Relaxed structures from a DFT study of P substituting for Mo at the coincidence interface of tetragonal MoSi2(110) with β-Si3N4(0001)

They can include metastable forms and reference structures, such as a clean host or a free molecule. Learned potentials proposed many of the starting structures, and made any amorphous part.

A periodic cell (Mo17N32PSi60), relaxed in r2SCAN with the first 23 atoms held:
110
Lattice="6.7653 3.9183 0 -6.7868 3.9183 0 -1.0811 -1.0037 25.6823" pbc="T T T"
Si 0.941 5.972 0.062
Si -1.413 4.756 0.24
Mo -3.772 3.502 0.374
Si 0.759 0.897 0.512
Mo 5.305 3.437 0.501
Si 3.086 4.744 0.546
Mo 0.748 3.453 0.586
N -0.237 2.461 22.421
N 4.633 2.502 22.407
N -4.623 2.764 22.398
Si 1.504 2.248 22.485
Si 3.913 4.116 22.478
Si 1.093 5.274 22.542
N 2.167 3.876 22.606
N -2.298 1.153 23.783
N 2.047 1.276 23.806
Si -4.085 3.576 23.821
Si -1.153 2.476 23.9
N -2.33 3.887 23.904
Si -1.728 5.633 23.895
N 0.05 5.395 23.954
Si -2.576 1.001 25.525
Si 1.743 1.267 25.553
Si -2.591 4.086 2.537
Si -0.334 0.159 2.626
Si -4.831 2.793 2.621
Si 4.203 2.763 2.64
Mo -2.573 1.489 2.7
Mo 1.949 1.467 2.69
Si -0.333 2.771 2.689
Si 1.944 4.081 2.676
Mo -0.322 5.394 2.667
Si 0.865 0.809 4.857
Si -1.412 2.113 4.91
Si 3.109 2.11 4.876
Mo -3.661 3.42 4.887
Mo 0.846 3.421 4.915
Mo 5.368 3.417 4.907
Si -1.4 4.728 4.855
Si 3.117 4.736 4.882
Si 0.833 6.022 4.861
Mo -2.489 1.447 7.144
Mo 2.022 1.452 7.091
Si -4.762 2.751 7.091
Si -0.231 2.76 7.146
Si 4.299 2.764 7.117
Si -2.506 4.059 7.116
Mo -0.234 5.362 7.13
Si -0.242 0.135 7.163
Si 2.013 4.055 7.166
Si 0.985 0.81 9.313
Si 3.155 2.088 9.27
Mo -3.585 3.402 9.279
Si -1.324 2.106 9.438
Mo 0.941 3.412 9.371
Mo 5.478 3.407 9.389
Si -1.341 4.702 9.359
Si 3.189 4.696 9.429
Si 0.946 6.024 9.422
Si -2.718 4.158 11.447
Si -0.21 0.125 11.537
Mo -2.508 1.326 11.606
Mo -0.257 5.35 11.551
Si 1.973 4.143 11.726
P 1.886 1.143 12.064
Si -4.665 2.663 12.227
Si 4.748 2.804 12.381
Si -0.85 2.996 12.39
N 1.93 3.873 13.721
Si 3.696 4.323 13.925
Si 0.682 5.271 13.878
Si 1.346 2.211 13.997
N -0.352 2.498 13.997
N 4.296 2.644 14.039
N -4.911 2.661 13.988
N -2.549 3.897 15.155
Si -1.46 2.51 15.326
Si -4.294 3.619 15.273
Si -1.903 5.537 15.31
N -2.527 1.124 15.4
N 1.809 1.338 15.379
N -0.157 5.298 15.389
N -4.779 2.824 16.745
N 2.007 3.881 16.675
Si 1.306 2.252 16.774
N -0.451 2.446 16.753
N 4.487 2.467 16.781
Si 3.773 4.088 16.776
Si 0.945 5.31 16.75
N -2.469 3.88 18.142
N -2.445 1.007 18.197
N 1.825 1.385 18.18
Si -1.42 2.45 18.192
Si -4.232 3.687 18.155
N 0.012 5.318 18.213
Si -1.752 5.502 18.185
Si 1.381 2.255 19.619
N -0.381 2.435 19.592
N 4.597 2.451 19.618
N -4.7 2.832 19.59
N 2.097 3.874 19.627
Si 3.86 4.063 19.631
Si 1.046 5.302 19.633
N -2.366 1.021 21.025
N 1.925 1.382 21.02
Si -4.145 3.68 21.007
Si -1.668 5.498 21.038
Si -1.324 2.452 21.052
N -2.382 3.877 21.067
N 0.088 5.304 21.084

A periodic cell (Mo17N32PSi60), relaxed in r2SCAN with the first 23 atoms held:
110
Lattice="6.7653 3.9183 0 -6.7868 3.9183 0 -1.0811 -1.0037 25.6823" pbc="T T T"
Si 0.941 5.972 0.062
Si -1.413 4.756 0.24
Mo -3.772 3.502 0.374
Si 0.759 0.897 0.512
Mo 5.305 3.437 0.501
Si 3.086 4.744 0.546
Mo 0.748 3.453 0.586
N -0.237 2.461 22.421
N 4.633 2.502 22.407
N -4.623 2.764 22.398
Si 1.504 2.248 22.485
Si 3.913 4.116 22.478
Si 1.093 5.274 22.542
N 2.167 3.876 22.606
N -2.298 1.153 23.783
N 2.047 1.276 23.806
Si -4.085 3.576 23.821
Si -1.153 2.476 23.9
N -2.33 3.887 23.904
Si -1.728 5.633 23.895
N 0.05 5.395 23.954
Si -2.576 1.001 25.525
Si 1.743 1.267 25.553
Si -2.619 4.081 2.546
Si -0.361 0.155 2.632
Si -4.858 2.789 2.626
Si 4.172 2.759 2.633
Mo -2.605 1.484 2.707
Mo 1.917 1.461 2.7
Si -0.36 2.766 2.682
Si 1.915 4.077 2.68
Mo -0.352 5.386 2.692
Si 0.819 0.795 4.861
Si -1.465 2.111 4.909
Si 3.063 2.095 4.886
Mo -3.712 3.414 4.905
Mo 0.802 3.4 4.932
Mo 5.308 3.421 4.919
Si -1.46 4.719 4.873
Si 3.061 4.731 4.871
Si 0.783 6.017 4.886
Si -0.307 0.122 7.139
Mo 1.954 1.427 7.142
Si -0.302 2.744 7.147
Si 4.207 2.74 7.118
Si -4.793 2.763 7.116
Mo -0.317 5.356 7.127
Mo -2.572 1.439 7.155
Si -2.61 4.024 7.204
Si 1.94 4.046 7.155
Si 0.776 0.875 9.331
Mo 0.842 3.408 9.349
Mo 5.389 3.368 9.339
Si 0.727 5.918 9.323
Si 3.107 2 9.363
Si -1.488 2.122 9.377
Si 3.142 4.539 9.372
Si -1.39 4.699 9.417
P -4.55 2.827 10.791
Si -0.49 0.295 11.501
Mo 1.974 1.333 11.504
Mo -2.657 1.437 11.514
Si -2.442 4.019 11.531
Mo -0.151 5.419 11.598
Si 2.044 3.848 11.834
Si 4.312 2.413 12.19
Si -0.47 2.765 12.233
Si -5.536 3.348 12.753
N 2.112 3.884 13.838
Si 1.51 2.159 13.877
N 4.496 2.632 13.947
Si 3.903 4.279 13.885
Si 0.905 5.183 13.945
N -0.211 2.488 13.959
N -4.813 2.692 14.116
N -2.414 3.91 15.159
Si -1.315 2.53 15.285
Si -1.762 5.55 15.265
N -2.375 1.126 15.356
N 1.945 1.362 15.355
Si -4.142 3.666 15.355
N -0.029 5.27 15.393
Si 1.419 2.275 16.746
N -0.34 2.464 16.739
N 4.605 2.486 16.736
N 2.122 3.905 16.689
Si 3.887 4.107 16.744
N -4.664 2.836 16.787
Si 1.054 5.322 16.769
N -2.386 3.898 18.142
N -2.359 1.022 18.178
N 1.909 1.407 18.177
Si -1.333 2.467 18.168
Si -4.148 3.708 18.187
N 0.088 5.337 18.209
Si -1.674 5.522 18.161
Si 1.435 2.271 19.613
N -0.328 2.447 19.593
N 4.647 2.465 19.597
N -4.649 2.846 19.605
N 2.149 3.891 19.629
Si 3.913 4.08 19.611
Si 1.096 5.317 19.639
N -2.34 1.025 21.024
N 1.952 1.393 21.025
Si -1.301 2.457 21.039
Si -4.119 3.691 21.021
Si -1.647 5.509 21.028
N -2.358 3.885 21.069
N 0.109 5.313 21.077

A periodic cell (Mo17N32PSi60), relaxed in r2SCAN with the first 23 atoms held:
110
Lattice="6.7653 3.9183 0 -6.7868 3.9183 0 -1.0811 -1.0037 25.6823" pbc="T T T"
Si 0.941 5.972 0.062
Si -1.413 4.756 0.24
Mo -3.772 3.502 0.374
Si 0.759 0.897 0.512
Mo 5.305 3.437 0.501
Si 3.086 4.744 0.546
Mo 0.748 3.453 0.586
N -0.237 2.461 22.421
N 4.633 2.502 22.407
N -4.623 2.764 22.398
Si 1.504 2.248 22.485
Si 3.913 4.116 22.478
Si 1.093 5.274 22.542
N 2.167 3.876 22.606
N -2.298 1.153 23.783
N 2.047 1.276 23.806
Si -4.085 3.576 23.821
Si -1.153 2.476 23.9
N -2.33 3.887 23.904
Si -1.728 5.633 23.895
N 0.05 5.395 23.954
Si -2.576 1.001 25.525
Si 1.743 1.267 25.553
Si -2.612 4.078 2.545
Si -0.353 0.149 2.63
Si -4.854 2.787 2.624
Si 4.183 2.752 2.63
Mo -2.599 1.48 2.72
Mo 1.927 1.456 2.703
Si -0.351 2.762 2.677
Si 1.924 4.074 2.675
Mo -0.343 5.386 2.681
Si 0.829 0.798 4.86
Si -1.452 2.097 4.903
Si 3.079 2.103 4.885
Mo -3.701 3.419 4.921
Mo 0.812 3.412 4.918
Mo 5.339 3.395 4.926
Si -1.435 4.716 4.857
Si 3.086 4.723 4.887
Si 0.796 6.006 4.882
Mo -2.529 1.435 7.142
Mo 1.975 1.432 7.116
Si -4.796 2.728 7.127
Si -0.266 2.702 7.07
Si 4.239 2.738 7.142
Si -2.566 4.05 7.15
Si 1.99 4.004 7.136
Si -0.27 0.122 7.155
Mo -0.276 5.314 7.214
Mo -3.647 3.388 9.315
Mo 5.393 3.467 9.324
Si 0.903 0.843 9.404
Si -1.463 2.1 9.426
Si 2.924 2.224 9.413
P 0.308 3.896 9.381
Si 3.156 4.738 9.438
Si -1.718 4.938 9.434
Si 0.829 6.254 9.423
Mo -0.184 5.273 11.477
Si -0.278 0.116 11.593
Mo -2.558 1.353 11.577
Mo 1.987 1.398 11.558
Si -2.593 3.943 11.636
Si 2.077 3.885 11.986
Si -4.77 2.884 12.238
Si 4.432 2.454 12.251
Si -0.48 2.634 12.265
Si 1.447 2.199 13.915
N 2.035 3.941 13.88
Si 3.835 4.3 13.933
Si 0.805 5.293 13.906
N -0.277 2.506 13.996
N 4.45 2.658 14
N -4.885 2.755 13.981
N -2.481 3.927 15.156
Si -1.381 2.551 15.309
Si -4.227 3.675 15.278
Si -1.823 5.561 15.297
N -2.434 1.147 15.393
N 1.891 1.379 15.366
N -0.083 5.314 15.385
N -4.719 2.849 16.739
N 2.074 3.912 16.707
Si 1.371 2.284 16.755
N -0.388 2.485 16.751
N 4.552 2.495 16.767
Si 3.836 4.117 16.769
Si 1.01 5.331 16.753
N -2.424 3.902 18.145
N -2.394 1.03 18.197
N 1.869 1.406 18.175
Si -1.369 2.475 18.18
Si -4.188 3.709 18.153
N 0.055 5.342 18.208
Si -1.709 5.525 18.172
Si 1.412 2.27 19.614
N -0.35 2.451 19.597
N 4.625 2.466 19.612
N -4.67 2.847 19.587
N 2.128 3.889 19.637
Si 3.89 4.08 19.623
Si 1.075 5.316 19.631
N -2.351 1.027 21.031
N 1.939 1.389 21.024
Si -1.311 2.458 21.043
Si -4.131 3.688 21.007
Si -1.655 5.507 21.029
N -2.369 3.884 21.073
N 0.101 5.313 21.081

A periodic cell (Mo17N32PSi60), relaxed in r2SCAN with the first 23 atoms held:
110
Lattice="6.7653 3.9183 0 -6.7868 3.9183 0 -1.0811 -1.0037 25.6823" pbc="T T T"
Si 0.941 5.972 0.062
Si -1.413 4.756 0.24
Mo -3.772 3.502 0.374
Si 0.759 0.897 0.512
Mo 5.305 3.437 0.501
Si 3.086 4.744 0.546
Mo 0.748 3.453 0.586
N -0.237 2.461 22.421
N 4.633 2.502 22.407
N -4.623 2.764 22.398
Si 1.504 2.248 22.485
Si 3.913 4.116 22.478
Si 1.093 5.274 22.542
N 2.167 3.876 22.606
N -2.298 1.153 23.783
N 2.047 1.276 23.806
Si -4.085 3.576 23.821
Si -1.153 2.476 23.9
N -2.33 3.887 23.904
Si -1.728 5.633 23.895
N 0.05 5.395 23.954
Si -2.576 1.001 25.525
Si 1.743 1.267 25.553
Si -2.626 4.104 2.544
Si -0.367 0.179 2.633
Si -4.868 2.81 2.619
Si 4.165 2.782 2.638
Mo -2.612 1.508 2.706
Mo 1.911 1.484 2.702
Si -0.369 2.792 2.681
Si 1.907 4.102 2.679
Mo -0.358 5.408 2.677
Si 0.805 0.842 4.873
Si -1.472 2.145 4.904
Si 3.048 2.141 4.894
Mo 5.304 3.448 4.91
Mo -3.725 3.457 4.9
Mo 0.786 3.452 4.928
Si -1.466 4.765 4.859
Si 3.053 4.767 4.873
Si 0.767 6.06 4.872
Mo -2.577 1.487 7.119
Mo 1.944 1.489 7.134
Si -4.846 2.796 7.103
Si 4.195 2.802 7.128
Si -2.588 4.104 7.135
Mo -0.338 5.431 7.144
Si -0.338 0.187 7.161
Si -0.306 2.815 7.152
Si 1.912 4.093 7.163
Si -1.458 2.177 9.325
Mo -3.691 3.447 9.288
Si 3.06 4.804 9.331
Si 0.824 0.841 9.364
Si 3.079 2.119 9.401
Mo 0.826 3.439 9.387
Mo 5.291 3.491 9.412
Si -1.427 4.795 9.397
Si 0.843 6.057 9.422
Si -2.485 3.905 11.427
Si -0.221 0.086 11.504
Mo 1.92 1.395 11.529
Mo -0.186 5.376 11.572
P 4.162 4.454 11.77
Si 1.777 3.872 11.851
Si -0.437 2.749 12.166
Si -5.021 3.017 12.308
Si -2.466 6.094 12.353
N 2.034 3.873 13.827
Si 1.426 2.091 13.855
N -0.319 2.388 13.909
Si 0.84 5.244 13.899
N -4.747 2.647 13.972
Si 3.779 4.071 14.032
N 4.402 2.493 14.082
N -2.44 3.841 15.189
N 1.877 1.302 15.336
Si -1.359 2.455 15.271
Si -4.183 3.617 15.284
N -2.417 1.044 15.361
N -0.029 5.266 15.393
Si -1.772 5.457 15.354
Si 1.386 2.215 16.734
N -0.372 2.412 16.721
N -4.68 2.792 16.744
N 2.104 3.843 16.695
N 4.589 2.43 16.791
Si 3.863 4.043 16.783
Si 1.049 5.275 16.765
N -2.373 0.988 18.186
N 1.888 1.362 18.167
Si -1.346 2.433 18.166
Si -4.162 3.667 18.159
N -2.398 3.859 18.151
N 0.085 5.293 18.213
Si -1.677 5.478 18.2
Si 1.429 2.24 19.605
N -0.334 2.422 19.585
N 4.646 2.441 19.616
N -4.652 2.819 19.593
N 2.147 3.86 19.63
Si 3.908 4.053 19.625
Si 1.096 5.288 19.641
N -2.342 1.016 21.023
N 1.946 1.377 21.024
Si -1.3 2.446 21.038
Si -4.121 3.676 21.012
Si -1.647 5.494 21.043
N -2.359 3.872 21.069
N 0.11 5.298 21.079

A periodic cell (Mo17N32PSi60), relaxed in r2SCAN with the first 23 atoms held:
110
Lattice="6.7653 3.9183 0 -6.7868 3.9183 0 -1.0811 -1.0037 25.6823" pbc="T T T"
Si 0.941 5.972 0.062
Si -1.413 4.756 0.24
Mo -3.772 3.502 0.374
Si 0.759 0.897 0.512
Mo 5.305 3.437 0.501
Si 3.086 4.744 0.546
Mo 0.748 3.453 0.586
N -0.237 2.461 22.421
N 4.633 2.502 22.407
N -4.623 2.764 22.398
Si 1.504 2.248 22.485
Si 3.913 4.116 22.478
Si 1.093 5.274 22.542
N 2.167 3.876 22.606
N -2.298 1.153 23.783
N 2.047 1.276 23.806
Si -4.085 3.576 23.821
Si -1.153 2.476 23.9
N -2.33 3.887 23.904
Si -1.728 5.633 23.895
N 0.05 5.395 23.954
Si -2.576 1.001 25.525
Si 1.743 1.267 25.553
Si -2.596 4.096 2.531
Si -0.337 0.17 2.62
Si -4.84 2.801 2.611
Si 4.191 2.768 2.629
Mo -2.578 1.502 2.687
Mo 1.944 1.478 2.678
Si -0.34 2.781 2.683
Si 1.939 4.092 2.667
Mo -0.327 5.403 2.651
Si -1.414 4.744 4.84
Si 0.857 0.825 4.851
Si -1.423 2.126 4.896
Si 3.101 2.123 4.872
Mo -3.675 3.439 4.865
Mo 0.84 3.434 4.893
Mo 5.356 3.429 4.873
Si 3.103 4.746 4.858
Si 0.824 6.041 4.855
Si -0.255 0.161 7.104
Mo -2.513 1.464 7.08
Mo 2.017 1.465 7.09
Si -4.769 2.765 7.097
Si -0.24 2.783 7.12
Si 4.255 2.776 7.096
Si -2.52 4.074 7.103
Si 2.013 4.088 7.145
Mo -0.257 5.393 7.087
Si 0.941 0.747 9.325
Si -1.396 2.085 9.282
Mo -3.586 3.419 9.278
Mo 0.884 3.41 9.313
Mo 5.437 3.435 9.254
Si -1.397 4.782 9.338
Si 3.176 2.141 9.373
Si 0.923 6.017 9.385
Si 3.218 4.751 9.619
Si -0.446 0.171 11.46
Mo 1.976 1.437 11.5
Si 0.016 2.93 11.493
Si -2.501 3.702 11.505
Mo -0.25 5.361 11.535
Si 2.088 4.061 11.733
Si -5.18 3.055 12.255
Si -2.525 5.973 12.367
P -1.725 1.627 12.782
Si 1.27 2.123 13.777
N 1.947 3.919 13.827
N -4.899 2.713 13.942
Si 0.73 5.265 13.87
N -0.578 2.183 13.969
N 4.351 2.617 14.043
Si 3.67 4.192 14.135
N -2.561 3.907 15.197
N 1.75 1.372 15.295
Si -4.322 3.677 15.256
Si -1.866 5.528 15.338
Si -1.523 2.49 15.399
N -0.128 5.272 15.386
N -2.59 1.104 15.527
Si 1.293 2.245 16.731
N -4.793 2.84 16.725
N 1.998 3.867 16.734
N -0.462 2.454 16.765
N 4.501 2.457 16.805
Si 0.954 5.307 16.759
Si 3.748 4.058 16.877
Si -4.239 3.686 18.147
N -2.438 1.003 18.25
N 1.819 1.381 18.153
Si -1.418 2.449 18.217
N -2.472 3.871 18.158
N 0.015 5.314 18.221
Si -1.746 5.489 18.205
Si 1.388 2.25 19.608
N -0.372 2.436 19.601
N 4.597 2.443 19.632
N -4.702 2.83 19.586
N 2.104 3.868 19.643
Si 1.05 5.297 19.639
Si 3.864 4.055 19.668
N -2.359 1.023 21.04
N 1.926 1.379 21.015
Si -4.145 3.678 21.005
Si -1.666 5.491 21.048
Si -1.319 2.452 21.059
N -2.381 3.872 21.071
N 0.089 5.301 21.086

A periodic cell (Mo17N32PSi60), relaxed in r2SCAN with the first 23 atoms held:
110
Lattice="6.7653 3.9183 0 -6.7868 3.9183 0 -1.0811 -1.0037 25.6823" pbc="T T T"
Si 0.941 5.972 0.062
Si -1.413 4.756 0.24
Mo -3.772 3.502 0.374
Si 0.759 0.897 0.512
Mo 5.305 3.437 0.501
Si 3.086 4.744 0.546
Mo 0.748 3.453 0.586
N -0.237 2.461 22.421
N 4.633 2.502 22.407
N -4.623 2.764 22.398
Si 1.504 2.248 22.485
Si 3.913 4.116 22.478
Si 1.093 5.274 22.542
N 2.167 3.876 22.606
N -2.298 1.153 23.783
N 2.047 1.276 23.806
Si -4.085 3.576 23.821
Si -1.153 2.476 23.9
N -2.33 3.887 23.904
Si -1.728 5.633 23.895
N 0.05 5.395 23.954
Si -2.576 1.001 25.525
Si 1.743 1.267 25.553
Si -0.369 0.166 2.637
Si -4.867 2.796 2.63
Si 4.162 2.767 2.639
Si -2.628 4.088 2.55
Mo -2.616 1.492 2.721
Mo 1.909 1.468 2.71
Si -0.369 2.776 2.693
Si 1.907 4.086 2.689
Mo -0.36 5.395 2.683
Si 0.802 0.82 4.881
Si -1.474 2.118 4.931
Si 3.041 2.119 4.905
Mo -3.729 3.431 4.922
Mo 0.784 3.423 4.939
Mo 5.299 3.423 4.919
Si -1.469 4.735 4.863
Si 3.051 4.738 4.901
Si 0.767 6.029 4.88
Si -0.324 0.146 7.144
Si -4.831 2.773 7.125
Si 4.183 2.764 7.127
Mo -0.333 5.373 7.132
Mo -2.577 1.448 7.163
Mo 1.924 1.479 7.162
Si -0.316 2.78 7.184
Si -2.605 4.06 7.169
Si 1.911 4.069 7.221
Mo 5.323 3.398 9.314
Si 0.798 6.047 9.314
Si 0.817 0.81 9.385
Si -1.413 2.098 9.428
Si 3.076 2.092 9.43
Mo -3.685 3.399 9.366
Si -1.482 4.756 9.36
Mo 0.801 3.485 9.499
Si 3.079 4.71 9.462
Si -0.2 -0.151 11.437
Mo 1.93 1.32 11.54
Mo -2.493 1.332 11.565
Si -2.529 3.895 11.565
Si 2.304 3.763 11.866
P 0.37 5.337 11.877
Si -2.427 6.265 12.045
Si -0.367 2.104 12.329
Si -4.464 2.853 12.305
N 4.652 2.576 13.821
N 2.195 3.856 13.821
Si 4.034 4.247 13.838
Si 1.57 2.148 13.891
N -0.161 2.501 13.993
N -4.768 2.708 14.032
Si 1.065 5.201 14.027
N -2.389 3.889 15.146
Si -1.715 5.521 15.216
N -2.31 1.074 15.344
Si -1.295 2.512 15.294
Si -4.133 3.657 15.307
N 1.991 1.359 15.368
N 0.027 5.247 15.376
Si 1.442 2.264 16.749
N -0.317 2.461 16.746
N 4.641 2.462 16.694
N 2.153 3.892 16.686
Si 3.923 4.083 16.728
N -4.648 2.828 16.756
Si 1.087 5.307 16.778
N -2.373 3.884 18.132
Si -1.66 5.507 18.14
N -2.339 1.005 18.168
N 1.925 1.397 18.179
Si -1.317 2.454 18.168
Si -4.134 3.697 18.169
N 0.103 5.326 18.201
Si 1.444 2.263 19.613
N -0.319 2.439 19.594
N 4.656 2.454 19.579
N -4.639 2.839 19.593
N 2.157 3.884 19.625
Si 3.922 4.071 19.604
Si 1.105 5.31 19.638
N -2.336 1.019 21.019
N 1.956 1.388 21.027
Si -1.297 2.452 21.038
Si -4.115 3.686 21.016
Si -1.646 5.507 21.023
N -2.354 3.881 21.064
N 0.113 5.312 21.073

A slab (Mo17N32PSi60), relaxed in r2SCAN with the first 23 atoms held:
110
Lattice="6.7653 3.9183 0 -6.7868 3.9183 0 0 0 36.77" pbc="T T F"
N -0.237 2.461 15.292
N -4.623 2.764 15.269
Si 3.913 4.116 15.349
N -2.154 6.42 15.278
Si 1.504 2.248 15.356
Si 1.093 5.274 15.412
N 2.167 3.876 15.477
N 2.047 1.276 16.677
Si -4.085 3.576 16.692
N 4.467 5.071 16.654
Si -1.153 2.476 16.771
N -2.33 3.887 16.775
N 0.05 5.395 16.824
Si -1.728 5.633 16.766
Si 1.743 1.267 18.424
Si 4.189 4.919 18.395
Si -0.14 4.968 18.615
Si -2.494 3.752 18.793
Mo 1.912 6.416 18.927
Mo -0.333 2.449 19.139
Si 2.005 3.74 19.099
Si 6.443 3.812 19.066
Mo -2.563 6.351 19.054
N 2.17 3.866 6.499
N -0.301 2.464 6.7
N -4.591 2.795 6.7
N -2.16 6.348 6.704
Si 1.283 2.416 6.936
Si 3.869 3.821 6.937
Si 1.355 5.358 6.943
Si -1.312 2.446 8.046
Si -4.104 3.682 8.045
Si -1.638 5.48 8.049
N 1.977 1.416 8.138
N -2.352 3.869 8.074
N 4.381 4.925 8.138
N 0.144 5.256 8.147
N 2.169 3.867 9.544
Si 1.425 2.24 9.605
N -0.335 2.396 9.564
N -4.633 2.862 9.564
Si 3.951 4.034 9.605
Si 1.13 5.324 9.615
N -2.08 6.352 9.566
N 1.941 1.386 11.025
Si -1.308 2.441 11.002
Si -4.11 3.687 10.998
N -2.351 3.87 11.017
N 4.431 4.91 11.023
N 0.136 5.306 11.041
Si -1.631 5.486 11.004
N -0.31 2.424 12.444
N -4.625 2.833 12.441
N -2.109 6.363 12.444
Si 1.453 2.251 12.467
N 2.172 3.87 12.489
Si 3.937 4.058 12.466
Si 1.123 5.301 12.491
N 1.958 1.382 13.893
Si -1.289 2.448 13.892
Si -4.109 3.679 13.872
N -2.347 3.876 13.938
N 4.435 4.931 13.885
N 0.124 5.307 13.933
Si -1.637 5.502 13.889
Si -3.728 3.094 21.125
Si 3.068 1.776 21.209
Si 5.296 3.089 21.207
Si 0.799 5.722 21.199
Mo 0.806 0.475 21.288
Si -1.467 1.788 21.253
Si 0.804 3.093 21.257
Mo -1.461 4.398 21.268
Mo 3.047 4.415 21.297
Si 1.932 1.132 23.492
Mo -0.329 2.44 23.533
Mo 4.191 2.438 23.515
Si -2.579 3.757 23.454
Si 1.94 3.758 23.475
Si 6.458 3.753 23.468
Si -0.347 5.049 23.472
Si 4.179 5.055 23.506
Mo 1.922 6.369 23.508
Si 3.064 1.799 25.744
Si -3.718 3.088 25.735
Si 5.312 3.097 25.743
Mo 3.056 4.401 25.746
Si 0.802 5.705 25.738
Mo 0.809 0.483 25.774
Si -1.447 1.794 25.79
Si 0.79 3.091 25.767
Mo -1.461 4.404 25.771
Mo 4.179 2.46 27.98
Si 6.472 3.749 28.01
Si -2.576 3.772 28.008
Si 1.955 3.765 27.982
Mo 1.93 6.342 27.979
Si 1.933 1.139 28.063
Mo -0.333 2.44 28.078
Si 4.138 5.029 28.073
Si -0.334 5.051 28.061
Si -3.726 3.247 30.17
Mo -5.947 4.327 30.2
Mo -1.51 4.466 30.2
Si -1.343 6.93 30.17
Si -1.6 1.707 30.326
Si 3.07 1.976 30.29
Si 0.958 5.617 30.288
Si 0.414 2.871 30.532
P 2.083 3.835 31.518

A slab (Mo17N32PSi60), relaxed in r2SCAN with the first 23 atoms held:
110
Lattice="6.7653 3.9183 0 -6.7868 3.9183 0 0 0 36.77" pbc="T T F"
N -0.237 2.461 15.292
N -4.623 2.764 15.269
Si 3.913 4.116 15.349
N -2.154 6.42 15.278
Si 1.504 2.248 15.356
Si 1.093 5.274 15.412
N 2.167 3.876 15.477
N 2.047 1.276 16.677
Si -4.085 3.576 16.692
N 4.467 5.071 16.654
Si -1.153 2.476 16.771
N -2.33 3.887 16.775
N 0.05 5.395 16.824
Si -1.728 5.633 16.766
Si 1.743 1.267 18.424
Si 4.189 4.919 18.395
Si -0.14 4.968 18.615
Si -2.494 3.752 18.793
Mo 1.912 6.416 18.927
Mo -0.333 2.449 19.139
Si 2.005 3.74 19.099
Si 6.443 3.812 19.066
Mo -2.563 6.351 19.054
N 2.17 3.867 6.499
N -0.301 2.464 6.7
N -4.591 2.794 6.7
N -2.16 6.349 6.704
Si 1.283 2.417 6.936
Si 3.869 3.822 6.936
Si 1.355 5.358 6.942
Si -1.312 2.446 8.046
Si -4.104 3.682 8.045
Si -1.638 5.48 8.049
N 1.977 1.416 8.138
N -2.352 3.869 8.074
N 4.381 4.925 8.138
N 0.143 5.256 8.146
N 2.169 3.867 9.544
Si 1.425 2.24 9.604
N -0.336 2.396 9.563
N -4.633 2.862 9.564
Si 3.951 4.034 9.604
Si 1.13 5.324 9.615
N -2.08 6.353 9.566
N 1.94 1.386 11.025
Si -1.308 2.441 11.002
Si -4.11 3.687 10.998
N -2.352 3.871 11.017
N 4.431 4.91 11.023
N 0.136 5.306 11.041
Si -1.632 5.486 11.004
N -0.31 2.424 12.444
N -4.625 2.833 12.44
N -2.109 6.363 12.444
Si 1.454 2.251 12.467
N 2.172 3.87 12.489
Si 3.936 4.058 12.466
Si 1.123 5.301 12.49
N 1.958 1.383 13.893
Si -1.289 2.448 13.892
Si -4.109 3.679 13.872
N -2.347 3.876 13.938
N 4.435 4.931 13.885
N 0.124 5.307 13.933
Si -1.637 5.502 13.889
Si -3.729 3.093 21.121
Si -1.468 1.788 21.249
Si 3.066 1.777 21.202
Si 5.293 3.09 21.204
Si 0.798 5.723 21.197
Mo 0.805 0.471 21.293
Si 0.802 3.095 21.254
Mo -1.463 4.399 21.279
Mo 3.043 4.417 21.304
Si -2.579 3.758 23.448
Si 1.929 1.136 23.486
Mo -0.328 2.44 23.537
Mo 4.186 2.445 23.526
Si 1.941 3.759 23.472
Si 6.457 3.757 23.46
Si -0.349 5.049 23.47
Si 4.176 5.054 23.51
Mo 1.922 6.367 23.53
Si 3.07 1.793 25.735
Si -3.725 3.094 25.747
Si 5.319 3.094 25.729
Si 0.805 5.718 25.74
Mo 0.804 0.5 25.778
Si -1.44 1.807 25.767
Si 0.793 3.099 25.762
Mo -1.456 4.399 25.776
Mo 3.061 4.401 25.797
Si 1.917 1.141 28.023
Mo 4.194 2.456 27.982
Si -2.613 3.779 27.998
Si 6.456 3.763 28.003
Si -0.354 5.077 27.998
Si 4.182 5.066 28.043
Mo 1.905 6.36 28.015
Mo -0.328 2.482 28.105
Si 1.963 3.764 28.055
Si -3.727 3.077 30.245
Si 5.29 3.081 30.194
Mo -5.982 4.313 30.167
Mo 3.125 4.422 30.195
Si -3.539 5.628 30.232
P -0.849 3.917 30.274
Si -1.359 1.598 30.388
Si 1.099 2.856 30.38
Si 0.98 5.73 30.357
